| formula | symmetry | system | theory | result |
|---|---|---|---|---|
| IrCo$_2$Ni | I4/mmm, No. 139 | - | OFR2 | mean density of states in a window of roughly ±0.2 eV centred on E$_F$ 1.431 states/eV per atom; mean Fermi velocity ⟨v$_F$⟩ 2.761 10⁵ m/s |
| KAgCl$_3$ | R$\bar{3}$c, No. 167 | (0001) plane strained biaxially by +1.6% | SCAN | mean density of states in a window of roughly ±0.2 eV centred on E$_F$ 0.275 states/eV per atom |
| ordered InP$_{0.2}$Sb$_{0.8}$ | R3m, No. 160 | - | AM05 | mean density of states in a window of roughly ±0.2 eV centred on E$_F$ 0.047 states/eV per atom |
| ZrFe$_5$B$_2$ | Immm, No. 71 | - | MS-B86bl | mean density of states in a window of roughly ±0.2 eV centred on E$_F$ 0.480 states/eV per atom; degree of spin polarisation around E$_F$ -11.07 %; largest single-site spin moment (m$_{max}$) 2.150 μB |
| MnFe$_5$CoNi | Immm, No. 71 | (001) plane strained biaxially by +3% | r2SCAN-L | mean density of states in a window of roughly ±0.2 eV centred on E$_F$ 0.910 states/eV per atom; degree of spin polarisation around E$_F$ -23.47 %; largest single-site spin moment (m$_{max}$) 2.604 μB |
| palladium(II) selenide (PdSe) | R$\bar{3}$m, No. 166 | - | LDA (VWN) | mean density of states in a window of roughly ±0.2 eV centred on E$_F$ 0.556 states/eV per atom; mean Fermi velocity ⟨v$_F$⟩ 6.483 10⁵ m/s |
| MnFe$_4$Ni$_3$ | C2, No. 5 | - | DFT (r2SCAN) | mean density of states in a window of roughly ±0.2 eV centred on E$_F$ 0.703 states/eV per atom; degree of spin polarisation around E$_F$ -61.32 %; largest single-site spin moment (m$_{max}$) 3.554 μB |
| HfZrTaTe6 | P3m1 | - | DFT (r2SCAN) | mean density of states in a window of roughly ±0.2 eV centred on E$_F$ 0.399 states/eV per atom |
| trinickel aluminide (Ni$_3$Al) | Cmmm, No. 65 | - | DFT-LDA | mean density of states in a window of roughly ±0.2 eV centred on E$_F$ 0.870 states/eV per atom |
| NbNiSi$_3$ | Cmmm, No. 65 | +0.8% uniaxial deformation along [001] | vdW-DF3-opt2 | mean density of states in a window of roughly ±0.2 eV centred on E$_F$ 0.501 states/eV per atom |
| ordered Cd$_{0.8}$Zn$_{0.2}$O | I4, No. 79 | - | DFT (PBEsol) | mean density of states in a window of roughly ±0.2 eV centred on E$_F$ 0.207 states/eV per atom |
| W$_3$Ir | Pm$\bar{3}$n, No. 223 | - | DFT (r2SCAN) | mean density of states in a window of roughly ±0.2 eV centred on E$_F$ 0.940 states/eV per atom; Hill-averaged shear modulus G$_H$ 147.3 GPa; isotropic Young's modulus in the Voigt–Reuss–Hill (VRH) scheme 385.6 GPa; second-order elastic constant C$_{11}$ 652.8 GPa; second-order elastic constant C$_{12}$ 178.4 GPa; second-order elastic constant C$_{44}$ 106.0 GPa |
| TaNbCo2Si4 | P-4m2 | - | DFT (PBEsol) | mean density of states in a window of roughly ±0.2 eV centred on E$_F$ 0.798 states/eV per atom |
| Ni2PdAgIn2 | Amm2 | - | revTPSS | mean density of states in a window of roughly ±0.2 eV centred on E$_F$ 0.513 states/eV per atom |
| Mn$_2$Ni$_4$PtPd | Pmmm, No. 47 | - | DFT (PBEsol) | mean density of states in a window of roughly ±0.2 eV centred on E$_F$ 1.028 states/eV per atom; degree of spin polarisation around E$_F$ 13.84 %; largest single-site spin moment (m$_{max}$) 3.341 μB |
| CrWN2 | Pmm2 | -0.8% biaxial strain in the (001) plane | AM05 | mean density of states in a window of roughly ±0.2 eV centred on E$_F$ 0.619 states/eV per atom; mean Fermi velocity ⟨v$_F$⟩ 3.343 10⁵ m/s |
| Ba$_2$SrIrSe$_6$ | Fm$\bar{3}$m, No. 225 | - | PBEsol+SOC | mean density of states in a window of roughly ±0.2 eV centred on E$_F$ 1.054 states/eV per atom |
| LaB4C4 | P-6m2 | +1.2% biaxial strain in the (0001) plane | DFT (r2SCAN) | mean density of states in a window of roughly ±0.2 eV centred on E$_F$ 0.419 states/eV per atom; energy difference ΔE with respect to the unstrained lattice 6.152 meV/atom; mean biaxial stress (tension positive) 6.205 GPa |
| diindium tritelluride (In$_2$Te$_3$) | Fdd2, No. 43 | using the Sb$_2$Te$_3$ cell parameters | DFT (PBEsol) | mean density of states in a window of roughly ±0.2 eV centred on E$_F$ 0.291 states/eV per atom |
| divanadium carbide (V$_2$C) | I4/mcm, No. 140 | - | DFT-LDA | mean density of states in a window of roughly ±0.2 eV centred on E$_F$ 0.475 states/eV per atom |
| Ru$_6$AlSi | P4/mmm, No. 123 | - | LAK | mean density of states in a window of roughly ±0.2 eV centred on E$_F$ 1.532 states/eV per atom |
| Mn2NbB4 | Immm | - | PBEsol+SOC | mean density of states in a window of roughly ±0.2 eV centred on E$_F$ 0.372 states/eV per atom; largest single-site spin moment (m$_{max}$) 1.922 μB; maximum absolute m$_{orb}$ over all atomic sites 0.010 μB |
| TaCrW$_2$C$_3$ | R3m, No. 160 | at a pressure of 12 GPa | DFT (PBEsol) | mean density of states in a window of roughly ±0.2 eV centred on E$_F$ 0.516 states/eV per atom |
| BaPd2Zn5 | Immm | on the lattice of BaPd2Al5 | DFT (r2SCAN) | mean density of states in a window of roughly ±0.2 eV centred on E$_F$ 0.442 states/eV per atom |